Computed values

With HISS, we obtain for an Al vacancy near the interface of a SiO2 layer on the polar faces of Al0.25Ga0.75N (1.4 Å into the Al0.25Ga0.75N from interface 2, the N face, (000-1), of Al0.25Ga0.75N against SiO2, at a site bonded to 4 N, Fermi level at the VBM of Al0.25Ga0.75N, against fcc Al) (remark: one site in one model; the defect moves or rebonds away from this site; includes a wider rearrangement of the stack; a hybrid's energy for a metal is a doubtful reference; not checked against measurements) a defect formation energy in charge state +4 of 4.11 eV, a defect formation energy in charge state +3 of 4.14 eV, a defect formation energy in charge state +1 of 7.12 eV and a defect formation energy in charge state 0 of 9.25 eV.
With optB88-vdW//rev-vdW-DF2, we obtain for HCOO adsorbed on Rh(100) (remark: the same calculation in rev-vdW-DF2 missed its lab check) a formation energy (gas-phase references: H2O, CH4, H2) of 0.87 eV.
With rev-vdW-DF2, we obtain for Rh(PF3) adsorbed on the Al/Rh-terminated (110) surface of RhAl precovered with Al at 11.9 nm⁻² (A = 1.01 nm²) (remark: this method missed its lab check on clean surfaces) a formation energy w.r.t. Rh(s) + HF(g) + PH3(g) + H2(g) of -4.33 eV and a shift in adsorption energy vs. the clean surface (positive if weaker) of -2.18 eV.
With r2SCAN+rVV10//rev-vdW-DF2, we obtain for AlH2Cp adsorbed on Al-terminated D023-ZrAl3(110) (remark: the same calculation in rev-vdW-DF2 missed its lab check) a formation energy (against AlH2Cp(g)) of -2.67 eV and an energy of formation from Al(s), CH4(g) and H2(g) of 4.74 eV.